Computed values

With r2SCAN, we obtain for O_i defect in amorphous In-Ga-Zn oxide, cation ratio In:Ga:Zn = 1:3:2 (charge 0, as a peroxide ion, with O bonded to Ga at 1.92 Å, Zn at 2.12 Å, and O bonded to Ga at 1.89 Å, Zn at 2.00 Å) (remark: a learned potential made the glass) a O-O bond length of 1.493 Å, a highest harmonic wavenumber of the defect's atoms, with the host held of 871 cm-1 and a mean Bader charge of that O of -0.71 e.

Calculations on a +2 charged peroxide defect (self-trapped holes) in amorphous InGaZnO4 (charge +2, as a peroxide ion, with O bonded to Zn at 1.88 Å, In at 2.43 Å, Zn at 2.49 Å, and O bonded to Zn at 2.01 Å, Zn at 2.09 Å) with r2SCAN (remark: a learned potential made the glass; the holes would rather be in the valence band) yield a O-O bond length of 1.515 Å, a highest harmonic wavenumber of the defect's atoms, with the host held of 813 cm-1 and a mean Bader charge of that O of -0.71 e.

With r2SCAN, we obtain for an interstitial O2 molecule in amorphous In-Ga-Zn oxide (In:Ga:Zn = 3:1:1) (charge 0, as a triplet O2 molecule, with O bonded to no metal, and O bonded to no metal) (remark: a learned potential made the glass) a O-O bond length of 1.210 Å, a highest harmonic wavenumber of the defect's atoms, with the host held of 1537 cm-1 and a mean Bader charge of that O of -0.07 e.

Calculations on the molecular O2 interstitial defect in amorphous InZnO (In/Zn = 1/1) (charge 0, O2 molecule with spin multiplicity 3, neither oxygen atom bound to a metal) with r2SCAN (remark: a learned potential made the glass) yield a O-O bond length of 1.218 Å, a highest harmonic wavenumber of the defect's atoms, with the host held of 1475 cm-1 and a mean Bader charge of that O of -0.10 e.

With r2SCAN, we obtain for molecular O2 trapped interstitially in an amorphous In/Ga/Zn oxide, In:Ga:Zn = 5:1:3 (charge -2, as a peroxide ion, with O bonded to In at 2.29 Å, Ga at 2.32 Å, In at 2.52 Å, and O bonded to Zn at 2.13 Å, In at 2.19 Å) (remark: a learned potential made the glass) a O-O bond length of 1.486 Å, a highest harmonic wavenumber of the defect's atoms, with the host held of 844 cm-1 and a mean Bader charge of that O of -0.70 e.

With r2SCAN, we obtain for molecular O2 trapped interstitially in an amorphous In/Ga/Zn oxide, In:Ga:Zn = 1:1:4 (charge 0, as a triplet O2 molecule, with O bonded to Zn at 2.41 Å, and O bonded to Zn at 2.22 Å) (remark: a learned potential made the glass) a O-O bond length of 1.228 Å, a highest harmonic wavenumber of the defect's atoms, with the host held of 1406 cm-1 and a mean Bader charge of that O of -0.12 e.

Calculations on amorphous indium zinc oxide (In:Zn = 1:2) with self-trapped holes forming a peroxide defect of charge +2 (charge +2, as a peroxide ion, with O bonded to Zn at 2.05 Å, Zn at 2.06 Å, Zn at 2.24 Å, and O bonded to Zn at 1.89 Å, Zn at 2.03 Å) with r2SCAN (remark: a learned potential made the glass; the holes would rather be in the valence band) yield a O-O bond length of 1.497 Å, a highest harmonic wavenumber of the defect's atoms, with the host held of 832 cm-1 and a mean Bader charge of that O of -0.70 e.

Calculations on an interstitial O2 molecule in amorphous In-Ga-Zn oxide (In:Ga:Zn = 2:1:3) (charge -1, as a superoxide ion, with O bonded to Zn at 2.00 Å, In at 2.19 Å, and O bonded to Zn at 2.21 Å, In at 2.42 Å) with r2SCAN (remark: a learned potential made the glass) yield a O-O bond length of 1.342 Å, a highest harmonic wavenumber of the defect's atoms, with the host held of 1043 cm-1 and a mean Bader charge of that O of -0.44 e.